First-principles data

With DFT (PBEsol), we obtain for TiO2 (P3_221) a lowest optical phonon at the zone centre (negative if imaginary) of 11.61 cm⁻¹, a mean electronic relative permittivity of 3.664, a long-wavelength refractive index (mean over directions) of 1.914 and a birefringence (extraordinary less ordinary index) of 0.036. As measured, TiO2 (phase not stated) has a refractive index of 2.49 (at 760 nm). As measured, TiO2 (rutile, P42/mnm) has an electronic permittivity of 7.37 (weighted mean over directions) and a size of the birefringence of 0.287 (mean value).